Simulation summary

crystal	space group	case	functional	remark	result
InGaZnO4:Sb (R3m) at a doping concentration of 4.9×10²⁰ cm⁻³ (4% of In replaced)	-	crystalline, separate Ga and Zn layers, periodic dopants (q = 0), undoped r2SCAN cell, w/o SOC	TASK on r2SCAN geometries	not checked against measurements; the conduction band edge is ill-defined	conduction band edge shift ΔEc on doping (lowest split level) -0.959 eV; spectral weight of the lowest CBM-derived level 24 %; change in energy on doping of the second-lowest level arising from the conduction band edge splitting 0.239 eV; Bloch spectral weight of the next-to-lowest level of the split CB edge 75 %
hexagonal lanthanum oxide	P-3m1	Zr incorporated on the La sublattice next to Al incorporated on the La sublattice (Zr_La–Al_La), charge -1, atom: O with 1 Al at 1.77 Å, 1 Zr at 2.38 Å and 2 La at 2.48 to 2.49 Å, 1.8 Å from the defect	r2SCAN ΔSCF	such values missed their lab check	O 1s binding energy shift with respect to the corresponding site in the pristine bulk 0.44 eV; ΔEB(O 1s) relative to the perfect-crystal O site average 0.57 eV; O 1s initial-state CLS vs. the equivalent site in defect-free bulk 0.17 eV; final-state contribution to the O 1s core-level shift relative to the same site in the perfect crystal 0.27 eV
O monomer on Nb(110)	-	-	transition-state theory on PBEsol with r2SCAN+rVV10's prefactor	the same calculation in r2SCAN+rVV10 missed its lab check on barriers	Γ_hop per path in the easiest direction at 25 °C 1000 s⁻¹; Γ_hop per path in the easiest direction at 100 °C 98000 s⁻¹; Γ_hop per path in the easiest direction at 250 °C 1.8e+07 s⁻¹; Γ_hop per path in the easiest direction at 400 °C 3.1e+08 s⁻¹
V_O defect in amorphous In-Ga-Sn oxide, In/Ga/Sn = 4/1/1	-	mean across sites	DD-PBE0 + transition-state theory with r2SCAN prefactors	a learned potential made the glass; not checked against measurements; leaves out hops that are too fast for the theory, which lowers the mean	log10 rate constant (s⁻¹) at 100 °C for the lowest-barrier vacancy migration step, q = +2 3.1; log10 rate constant (s⁻¹) at 250 °C for the lowest-barrier vacancy migration step, q = +2 6.0; log10 rate constant (s⁻¹) at 400 °C for the lowest-barrier vacancy migration step, q = +2 7.5
atomic F adsorbed on Al-terminated D023-ZrAl3(110)	-	-	rev-vdW-DF2	-	d(F_ads–Al_surf), shortest 1.90 angstrom
isolated Sn adatom at the A step of stepped Ru(0001) (square microfacet)	-	-	r2SCAN+rVV10	this method missed its lab check on metal adatoms; the slab's magnetism may be an artefact	E_ads(step foot) relative to the gas-phase atom (negative = exothermic) -5.795 eV
silicon	-	Pt at a substitutional site next to B at a substitutional site (Pt_Si–B_Si), net magnetization 1 μB (q = 0), 0 μB (q = -1)	HSE	such energies were too low in their lab check	Eem for electron capture at q = 0 (vertical, if radiative) 0.34 eV; vertical absorption energy for exciting an electron from the defect at charge -1 to the conduction band 0.52 eV; photon energy of vertical emission on hole capture at charge -1, if radiative 0.62 eV; vertical valence-band-to-defect transition energy, initial charge 0 0.80 eV
zinc oxide	P6_3mc	oxygen vacancy at the mixed (a+c) threading dislocation, slip vector 1/3⟨11-23⟩, slip plane (1-100), line sense [0001], minimum-energy core found, single defect in a cell 10.4 Å long along the line	r²SCAN	-	distance from the dislocation core center to the most stable site, q = +2 3.1 angstrom; excess Voronoi volume of its most stable site in the clean dislocation core, for charge state +2 -0.3 %
amorphous SiO2 with a surface OH density of 4.1 nm⁻²	-	band of the bend of OH bonded to Si (mixed with the Si-O stretch of OH bonded to Si; motion of the slab's own bonds; one mode per cell) at the reacting site after the step O-H* + O-Ru(EtCp)* → (O)2Ru* + EtCpH (earlier: Ru(EtCp)(dmpd) binds at O-H and loses dmpd as Hdmpd; dmpd = 2,4-dimethylpentadienyl), 1.5 nm² surface cell	rev-vdW-DF2	not checked against measurements; one small patch, and a learned potential made the glass; the product may have lower forms	infrared band strength per cell for out-of-plane polarisation 66 km/mol
amorphous HfO2 with 6.7 OH per nm²	-	surface O atom (bonded to 2 Hf, and to Ga of the adsorbate; 1.7 Å below the adsorbate-free surface's top heavy atom) beside intact adsorbed GaCl3, coverage 0.84 per nm²	PBEsol ΔSCF on r2SCAN+rVV10 geometries	its lab check passed, but had no case like this; one small patch, and a learned potential made the glass; a bond of the surface opens	O 1s binding energy (referenced to the vacuum level of the adsorbate-free surface, calibrated to one measured line) 535.28 eV; O 1s binding energy shift relative to the substrate peak 0.77 eV
hydroxylated (001) face of monoclinic-phase ZrO2 bearing 7.5 bridging OH groups per square nanometer	-	C atom (in C2H3O2; bonded to 2 O and C) of reacted acetic acid (split into C2H3O2 (on Zr) and H (on O)), surface coverage 0.93 nm⁻²	r2SCAN+rVV10	other products may be lower	minimum C–O bond length 1.25 angstrom; maximum bond distance r_max(C–O) 1.28 angstrom; C–C bond length 1.50 angstrom; Δz above the uppermost heavy atom of the adsorbate-free surface 1.8 angstrom
amorphous indium zinc oxide with an atomic In:Zn ratio of 1:5	-	O atom (bonded to 1 In and 3 Zn; to 1 In and 4 Zn without the defect; 3.26 Å from the defect) at interstitial H (charge -1; as a hydroxyl; nearest metals Zn at 2.3 Å, Zn at 2.3 Å, Zn at 2.6 Å, In at 2.6 Å and In at 2.6 Å)	r²SCAN	not checked against measurements; a learned potential made the glass; metals trap two of the electrons, and in HSE06 such forms are almost never as stable as charge +1; without the cell's charged background, about 0.2 eV higher per unit of positive charge; with the core hole its sign may differ	initial-state O 1s binding energy relative to the average for oxygen in the defect-free film -0.44 eV; initial-state oxygen 1s core-electron binding energy minus that of the same atom without the defect -0.45 eV
zirconium silicate	I4_1/amd	silicon–oxygen divacancy (V_Si–V_O), charge -1, spin 1/2, about C1 symmetry, nucleus: O with 2 Zr at 2.07 to 2.15 Å and 1 O at 2.23 Å, with the most spin	HSE	this charge is never the stable one	¹⁷O A_iso -58.5 MHz; ¹⁷O dipolar hyperfine coupling T (A∥ = a_iso + 2T) -130 MHz; oxygen-17 quadrupole coupling constant (QCC) -14.9 MHz; ηQ 0.24; net spin within the atom's Voronoi cell 0.876 electrons; Ns↑ − Ns↓ in the atom's PAW sphere 0.014 electrons
tin	I4_1/amd	β-Sn-type lattice sheared on (110) toward [001], with every other stress component relaxed	r²SCAN	-	strain energy at 1.4% shear strain 0.5 meV/atom; strain energy at 3.5% shear strain 2.9 meV/atom; strain energy at 7% shear strain 11.1 meV/atom
SiHCl3 on the Ni-terminated (100) surface of δ-Ni2Si (axes b < a < c) bearing 5.7 Cl atoms per nm²	-	supercell area of 1.05 nm²	r2SCAN+rVV10//rev-vdW-DF2	the same calculation in rev-vdW-DF2 missed its lab check on clean surfaces	Ead (negative = bound) -1.18 eV
RuTi	Pm-3m	Cd diffusing by the vacancy mechanism, substitutional on the Ti site, paired with V_Ti	optB86b-vdW on r2SCAN geometries	not checked against measurements; may not be converged with the cell's size	impurity–vacancy binding energy (positive if attractive) -0.33 eV
amorphous Ga-Zn oxide (Ga:Zn = 1:2)	-	O atom (bonded to 4 Zn; 3.06 Å from the defect) at interstitial H (charge +1; as a hydroxyl; nearest metals Ga at 2.4 Å, Zn at 2.5 Å, Zn at 2.5 Å, Zn at 2.7 Å and Zn at 2.7 Å)	HSE06 on r2SCAN geometries	such values missed their lab check; a learned potential made the glass; includes a lasting rearrangement of the glass	¹⁷O quadrupole coupling constant (C_Q) -1.65 MHz
amorphous In-Ga-Zn oxide (In:Ga:Zn = 2:3:1)	-	Ga atom (neighbours O at 1.86, 1.86 and 1.88 Å; nearest metal Ga at 2.82 Å; 1.63 Å from the defect) with the most spin in its sphere at an O vacancy with one H 2.3 Å away (charge 0; as H on metal; the missing O was bonded to 2 Ga and 1 Zn; the metals nearest to the vacant site are Ga at 1.6 Å, Zn at 2.6 Å, Ga at 2.9 Å, Zn at 3.4 Å and Ga at 3.4 Å)	LAK on r2SCAN geometries	a learned potential made the glass; this form is never the stable one in HSE06	Ns↑ − Ns↓ in the atom's PAW sphere 0.177 electrons; p contribution to the atom's net spin in its projector augmented-wave (PAW) sphere 0.131 electrons; d spin density integrated over the atom's PAW sphere -0.003 electrons
bixbyite indium oxide	Ia-3	N incorporated on the O sublattice next to Al incorporated on the In sublattice (N_O–Al_In), charge +2, spin 1/2, on the In site with 6 O at a mean 2.19 Å, about C1 symmetry, nucleus: In with 5 O at 2.10 to 2.17 Å, 3.04 Å from the atom with the most spin	PBEsol on HSE06 geometries	the isotropic part lacks core polarization	isotropic part of the ¹¹⁵In hyperfine interaction 3.94 MHz; b(¹¹⁵In) (A∥ = a + 2b) 5.31 MHz
4H-SiC(0001), with one OH on each top Si atom	-	ordered monolayer of the aminosilane C12H29NSi (O-H* + R-SiMe2(NMe2) → O-SiMe2R* + HNMe2, R = octyl), 2.44 molecules per nm², 1 per cell	rev-vdW-DF2	on the hexagonally stacked one of this polytype's two terraces	count of tail torsion angles in the gauche state 0 per cell; mean number of surface anchoring bonds 1 per molecule; Si_ads–O_surf bond distance 1.68 angstrom
α-quartz germanium dioxide	P3_121	Ag incorporated on the Ge sublattice (Ag_Ge)	r2SCAN with HSE06 band edges	less sure for a partly filled d or f shell; an unsure finite-size correction; the host's gap may be too narrow	(2-/3-) CTL above the VBM 4.89 eV; (2-/3-) CTL below the CBM 0.60 eV
ordered AlSb0.125As0.875	F-43m	Mo incorporated on the Al sublattice (Mo_Al), ordered-alloy host, Wyckoff position 16e, coordinated by 3 As and 1 Sb (mean bond length 2.49 Å)	DD-RSH-CAM	less sure for a partly filled d or f shell	(+/0) CTL above the VBM 0.95 eV; (+/0) CTL below the CBM 0.84 eV; (0/-) CTL above the VBM 1.66 eV; (0/-) CTL below the CBM 0.12 eV
Ni(acac)2 adsorbed on Ni/Si-terminated NiSi(111) precovered with 7.8 Ni per nm²	-	1.54 nm² cell, acac: acetylacetonate	optB88-vdW//rev-vdW-DF2	the same calculation in rev-vdW-DF2 missed its lab check on clean surfaces	Ead (negative = bound) -2.99 eV; weakening of adsorption relative to the clean surface (positive if weaker) -0.33 eV
aqueous-phase scission of the tin–oxygen bond in SnF3-OSn(OH)3 (a molecular model for SnO2) by H2O2 (whose oxygen–oxygen bond stays intact)	-	3 additional explicit water molecules, 1 M etchant, pathway in which the metal first binds the incoming group	r2SCAN-D4/SMD//B3LYP-D4	this method missed its lab check; includes the metal's uptake of water; the metal may hold too few waters; forms with a further bridge, which can be much lower, were left out	ΔG of the product complex vs. separated reactants (25 °C) -140.5 kJ mol⁻¹
the gas-phase ligand exchange RhHF5 + AlH3 → RhH2F4 + AlH2F	-	-	ωB97X-D3(BJ)	a species has a lower, rearranged form; a species is a high-lying quartet, not what would really form	ΔS_rxn at 298 K and 1 bar 21.6 J/(mol K); zero-point energy correction to the reaction enthalpy -9.7 kJ mol⁻¹
Si monomer on Pt(100)	-	-	r2SCAN+rVV10	this method missed its lab check on barriers	lowest-barrier direction's hop activation energy 1.584 eV
theta-alumina	-	Mg incorporated on the Al sublattice next to Hf incorporated on the Al sublattice (Mg_Al–Hf_Al), charge -1, spin 1/2, on the Al site with 6 O at a mean 1.93 Å and the Al site with 6 O at a mean 1.93 Å, about C1 symmetry, nucleus: Al with 6 O at 1.82 to 1.94 Å, 3.04 Å from the atom with the most spin	DD-PBE0 on HSE06 geometries	the isotropic part lacks core polarization	isotropic hyperfine parameter a for ²⁷Al 64.0 MHz; axial part b of the aluminum-27 hyperfine interaction (A∥ = A_iso + 2b) 1.71 MHz
gas-phase oxidative addition of HI to RuCl4 to form RuHCl4I	-	-	PW6B95-D3(BJ)//ωB97X-D3(BJ)	the same calculation in ωB97M-V missed its lab check on activation energies; a ground state's spin is unsure; spin-contaminated; a far lower saddle may exist	enthalpic barrier at 298 K from infinitely separated reactants along the triplet reaction path 121.7 kJ mol⁻¹
SnF4(001)	-	reaction SnH3* + F* → Sn vacancy + SnH3F(g) at a top Sn atom (originally bonded to 6 F), 1.65 nm² cell	r2SCAN+rVV10	not checked against measurements; a state may be metastable	energy required for desorption of the etch product 3.64 eV
fluorine transfer to the surface (MoF6* → MoF5* + F*) on tetragonal MoSi2(112) with Si termination and an initial F adatom density of 14.5 nm⁻²	-	supercell area of 1.24 nm²	harmonic transition-state theory on rev-vdW-DF2	this method missed its lab check on clean surfaces' barriers; the layer has a lower arrangement that the search missed; the surface itself rearranges; counts from the reactant's rearranged layer; the top may be too high, as its layer is in a higher form than the reactant's; may include a further rebuilding of the surface; any barrier to entering the layer is left out; no saddle was found on the path	log10(sr) at 300 °C, with sr the reactive sticking coefficient without blocking by the layer -0.5
HfZrO4	Pc	vacancy of O next to interstitial H, on the O site with 2 Hf + 1 Zr neighbours at a mean 2.11 Å, net spin 0 μB at charge +3 and 1 μB at charge +2	DD-r2SCAN	one charge is never the lowest (negative U); the pair isn't bound at some charges; such values missed their lab check	Eem for electron capture at q = +3 (vertical, if radiative) 1.04 eV; vertical absorption energy for exciting an electron from the defect at charge +2 to the conduction band 3.49 eV
a regular Sn-Al bond with added 2 H near the interface of amorphous Al2O3 on SnO(001)	-	0.7 Å into the SnO from interface 1	HSE06+D3(BJ)	one site in one model; the passivant doesn't stay bonded at the defect; the defect moves or rebonds away from this site; not checked against measurements	final-minus-initial energy of the passivation reaction, exchanging atoms with molecular H2, at EF = Ev + Eg/2 of SnO -0.73 eV